rhombohedral Li$_{6}$SbBi in R$\bar{3}$m, #166, Zn atom occupying a Li lattice site (next to 1 Bi, 10 Li and 3 Sb), biaxially strained by -0.5% in the (0001) plane ({111} in cubic notation), substituted fraction 1/24 / PBE / theoretical E$_{gap}$ (HOMO-LUMO) 0.000 eV
trigonal SnSi$_{2}$Ge$_{3}$ in P3m1, #156, neutral Si-on-Ge antisite defect (site 4 of 6), calculated in a cell of 48 atoms / r2SCAN / theoretical E$_{gap}$ (HOMO-LUMO) 0.000 eV